DFT results

BaSiS3 [C2/m], on the lattice of BaSiSe3 | hybrid DFT (HSE06) | conduction-band effective mass 0.70 m_e